Simulation summary

compound  symmetry  method  mixing energy relative to ZrTiO₄ and ZrSnO₄ in the I-4m2 structure [meV atom⁻¹]
Zr2TiSnO8  C222  RPA@r2SCAN  1.884